Simulation summary

At the DFT (r2SCAN) level, orthorhombic strontium calcium uranium nitride SrCa$_2$UN$_4$(111) surface (Fmm2) shows a surface formation energy of 1.01 J/m^2.
At the DFT (r2SCAN) level, monoclinic barium gallium oxide BaGa$_4$O$_7$ (C2/c) shows a κ$_{lat}$ along the highest-conductivity axis (T = 300 K, r²SCAN) of 6.18 W/(m K).
At the r2SCAN+rVV10 level, orthorhombic palladium diselenide shows a crystallographic density D$_x$ of 6.69 g/cm3, an E$_{compound}$ − E$_{competing}$ phases of 9 meV atom⁻¹ and a cohesive energy of 3.60 eV per atom. In the lab, it shows a density of 6.77 g/cm³ (distorted pyrite-type orthorhombic).
According to DFT (r2SCAN), BiZnVO5 (P21/c) has a magnetization M of 0.00 μB per atom.
According to DFT (r2SCAN), orthorhombic zirconium copper germanide Zr$_2$CuGe$_4$ (Cmcm) has an unscreened plasma frequency ω$_p$ from the r²SCAN functional of 3.56 eV, a r2SCAN resistivity of a square wire of width 8 nm at 300 K of 41.5 micro-ohm cm, a r2SCAN electron-phonon resistivity at 77 K in the Ziman approximation of 3.70 micro-ohm cm, a τ$_{Drude}$ (300 K, r2SCAN) of 13.7 fs, a temperature coefficient of the phonon-limited resistivity at 300 K in r2SCAN of 0.370 % per K and a r2SCAN electrical resistivity anisotropy ratio (max/min) of 3.36.
At the r2SCAN+DMFT at 600 K with no U on the anions level, 6H-BaRuO3 (P63/mmc) shows a ratio of DMFT to DFT optical spectral weight up to 0.5 eV of 87 %, a visible light transmittance of a 10 nm film (DMFT) of 74.9 %, a DMFT solar absorptance of a flat metal surface of 69 %, an optical absorption coefficient α at λ = 633 nm (DMFT) of 9.6 per μm, a DMFT-calculated reflectivity R at λ = 633 nm of 13 % and a theoretical paramagnetic-state gap in the dynamical mean-field theory calculation of optical properties of 0.0 eV.
According to DFT (r2SCAN), the (10-13) surface of Cu2HfGa (P63/mmc) has a surface formation energy of 1.96 J/m^2.
According to optB86b-vdW, La3B2N4 (Immm) has a crystallographic density D$_x$ of 6.48 g/cm3, an E$_{compound}$ − E$_{competing}$ phases of -22 meV atom⁻¹ and a DOS at E$_F$ of 0.13 per eV per atom. As measured, it has a density of 6.43 g/cm³ (orthorhombic, single crystal, calculated from X-ray cell, X-ray diffraction).
At the derived from AMSET without the carriers' screening of phonons (r2SCAN's bands fitted to HSE06's, with spin-orbit coupling), and from the phonons' Boltzmann equation (r2SCAN) level, monoclinic ordered CdSiAs$_{0.5}$P$_{1.5}$ (C2) shows a dimensionless figure of merit at 600 K, optimized over hole concentration, with the phonon thermal conductivity scaled from 300 K of 0.234.
According to DFT (r2SCAN), trigonal hafnium niobium carbide HfNb$_2$C$_3$ (P$\bar{3}$m1) has a principal plasma energy ratio ħω_p,mid/ħω_p,max of 1, an integrated solar absorptance A$_{sol}$ of an optically flat surface of 46 %, a luminous transmittance in daylight (10 nm film) of 49 %, a LSPR quality factor −ε′/ε″ (λ = 633 nm) of 0.07, a reflectance R at λ = 633 nm of 41 % and a reflectance contrast between polarisations at 633 nm of 5 points.
At the DFT (r2SCAN) level, orthorhombic Zr$_3$GeC (Cmcm) shows a phonon-limited resistivity at 300 K along the most conductive direction (r2SCAN, with any spin-orbit correction) of 18.26 micro-ohm cm.
According to r2SCAN+U, SrMgFe(PO4)2 (P-1) (remark: without scattering by spins) has an a-axis lattice thermal conductivity κ$_{lat}$ at 300 K (r2SCAN+U, phonon BTE) of 1.46 W/(m K), a r2SCAN+U phonon thermal conductivity in the b direction at 300 K from the Boltzmann transport equation of 1.37 W/(m K), a phonon thermal conductivity in the c direction at 300 K from the BTE with r2SCAN+U force constants of 1.14 W/(m K), a lattice thermal conductivity along the most conductive direction at 300 K (BTE, r2SCAN+U) of 1.57 W/(m K) and a r2SCAN+U BTE mean phonon thermal conductivity at 300 K neglecting phonon-isotope scattering of 1.33 W/(m K).
According to DFT (r2SCAN), Sr2ZnAl3 (Cm) has a crystallographic density D$_x$ of 3.61 g/cm3, an E$_{compound}$ − E$_{competing}$ phases of 14 meV atom⁻¹, a cohesive energy of 2.93 eV per atom and a DOS at E$_F$ of 0.38 per eV per atom.
According to DFT (r2SCAN), Li4BiInO6 (C2) has a magnetization M of 0.00 μB per atom.
At the Boltzmann equation in r2SCAN, with Ti's mass set to 183.8 level, tialite (aluminum titanate) (temperature: 300, grain: 20, mass of: Ti, mass: 183.8) shows a Tr(κ$_{ph}$)/3 at T = 300 K from the phonon Boltzmann equation at the r2SCAN level, with one atomic species assigned a different mass of 10.24 W/(m K), a phonon thermal conductivity κ$_{ph}$ in the highest-κ direction at 300 K, from the Boltzmann equation with r2SCAN and a modified mass for one element of 10.87 W/(m K), a lowest directional κ$_L$ at 300 K (r2SCAN, phonon BTE, mass of one element altered) of 9.06 W/(m K), a ratio of maximum to minimum directional lattice thermal conductivity at 300 K from the Boltzmann transport equation with r2SCAN and an altered atomic mass for one element of 1.20, an orientationally averaged lattice thermal conductivity κ$_l$ at 300 K with monoisotopic elements and mass substitution on one species (Peierls–Boltzmann equation, r2SCAN) of 10.35 W/(m K) and a mean phonon Γ/ω at 300 K (r2SCAN BTE, atomic mass of one species altered) of 2.57 %.
According to HSE06+D3, trigonal bismuth gallium sulfide Bi$_4$Ga$_2$S$_9$ (P$\bar{3}$c1) has a theoretical minimum direct band gap of 1.10 eV, a crystallographic density D$_x$ of 6.04 g/cm3 and an E$_{compound}$ − E$_{competing}$ phases of 148 meV atom⁻¹.
According to DFT (r2SCAN), monoclinic palladium copper telluride Pd$_6$CuTe (C2/m) has a crystallographic density D$_x$ of 11.21 g/cm3, an E$_{compound}$ − E$_{competing}$ phases of 31 meV atom⁻¹, a cohesive energy of 4.00 eV per atom and a DOS at E$_F$ of 0.42 per eV per atom.
According to r2SCAN+U with independent particles and r2SCAN+U's gap, at 589 nm, cubic V$_2$SiO$_4$ (Fd$\bar{3}$m) has a refractive-index anisotropy Δn at 589 nm (when below the direct energy gap) of 0.058 and a refractive index at 589 nm (for photon energies below the direct gap) of 2.25.
According to r2SCAN+rVV10, Ag3AsS4 (Pmn21) has a theoretical minimum direct band gap of 1.02 eV.
At the r2SCAN0, of the electrons alone, at long wavelengths level, CaSc2O4 (Pnma) shows a linear birefringence of 0.060 and a refractive index of 1.935.
At the DFT (r2SCAN) level, a (001) slab of monoclinic Sr$_3$Pt$_4$Cd$_7$ intermetallic (C2/m) shows a surface formation energy of 0.69 J/m^2.
At the DFT (r2SCAN) level, monoclinic lithium titanium oxide LiTi$_4$O$_8$ (Cm) shows a B$_0$ of 187 GPa.
At the Boltzmann equation in r2SCAN+U level, beta-copper pyrovanadate (C2/c) shows a relative contribution of phonon coherences to the lattice thermal conductivity at 300 K (BTE, r2SCAN+U) of 31.00 % and a mean phonon Γ/ω (r2SCAN+U, 300 K) of 5.3 %.
According to hybrid DFT (HSE06), Ba2Ga2O5 (Pbca) has a magnetization M of 0.00 μB per atom.
At the strained cells' levels (r2SCAN, without spin-orbit coupling) level, orthorhombic cadmium beryllium sulfide Cd$_3$BeS$_4$ (Pmn2$_1$) (temperature: 900, bands: hse06, carriers: holes, doping: 19) shows a deformation potential constant for holes of 1.4 eV.
According to a photodiode's simulation (drift-diffusion from r2SCAN and HSE06, with an input set by hand), orthorhombic Bi$_2$GeO$_5$ (Cmc2$_1$) (wavelength: 193, thickness: 2000, diameter: 50, bias: 3, gap: HSE06, bands: semilocal, hole mobility: 15) (remark: with an input set by hand) has a bandwidth (BW) as a photodiode of 1.20 GHz, a photodiode quantum efficiency (QE) at 193 nm of 100 %, a bandwidth × quantum efficiency of 1.20 GHz and a photodiode saturation current density of 211.9 A/cm².
According to phonons alone in r2SCAN, at 300 K, Ti4CN (P21/c) has an electron MFP at 300 K of 5.0 nm and a phonon-limited electrical resistivity at 300 K of 29.86 micro-ohm cm.
According to DFT (r2SCAN), rhombohedral AlY$_9$Ge$_3$S$_{21}$ (R3) (remark: without LO-TO splitting) has a highest-frequency Γ mode without LO–TO splitting of 425 cm^-1.
At the DFT (r2SCAN) level, MgAl10O16 (R3m) shows a lattice thermal conductivity along the most conductive direction at 600 K (BTE, r2SCAN) of 11.80 W/(m K).
At the DFT (r2SCAN) level, tetragonal zinc nickel oxide ZnNi$_2$O$_4$ (I4$_1$/a) shows a theoretical bandgap energy of 0.06 eV.
At the r2SCAN+rVV10 level, the (001) surface of Sc5Ga2Sb (I4/mcm) shows a surface formation energy of 1.17 J/m^2.
At the r2SCAN+U level, triclinic silver vanadium oxide Ag$_{11}$V$_6$O$_{26}$ (P$\bar{1}$) shows a Λ$_{50}$ (r2SCAN+U phonon BTE, 300 K) of 20.5 nm and a four-phonon contribution to the total scattering rate of heat-carrying phonons at 300 K (BTE, r2SCAN+U) of 13.6 %.